Computed values

We ran HSE12s on Rh5Y4Ca (110) (P4/mmm) (film 4.8 angstroms in thickness) and found that its D(E) averaged from about 0.2 eV below to about 0.2 eV above EF is 0.434 states/eV per atom.

We ran DFT-r2SCAN on Al3CoSc2 (10-10) (P6_3/mmc) (film 9.1 angstroms in thickness) and found that its surface energy σ is 1.51 J/m².

When Hg9BeMg2S6Te6 (Cm) is calculated with DFT-r2SCAN, the theoretical density is 6.715 g/cm^3, the average nearest-neighbor distance is 2.523 Å, the a is 7.561 Å, the length of lattice vector b is 13.08 Å, the unit cell dimension c is 14.33 Å and the angle between the a and c axes of the conventional cell is 100.1 °.

When the (010) surface of Cs2PdBi2 (Cmcm) (15.1 Å film) is calculated with PBEsol+DMFT, the theoretical band gap Eg is 0.58 eV.

When the (11-20) surface of CsClF6 (R-3m) (5.7 Å film) is calculated with PBEsol+D3 (remark: doubtful: it includes the strain energy of another functional's geometry), the surface energy σ is 0.27 J/m².

When AlLu2LaO6 (Pmn2_1) is calculated with SevenNet-0 (machine-learned potential) (remark: without LO-TO splitting), the highest phonon wavenumber at q = 0 (without LO–TO splitting) is 647 1/cm.

We ran N12 on a (110) thin film of PdPtZrSc (≈9 Å thick, Pd → Cu substitution at the outermost Pd sites) and found that its D(E) averaged from about 0.2 eV below to about 0.2 eV above EF is 0.947 states/eV per atom.

When Ni2PdCo3 (11-20) (P-6m2) (film 6.3 angstroms in thickness) is calculated with DFT-PBEsol, the D(E) averaged from about 0.2 eV below to about 0.2 eV above EF is 1.286 states/eV per atom, the spin polarisation in the vicinity of the Fermi level is -76.74 % and the largest on-site spin moment is 1.988 Bohr magnetons.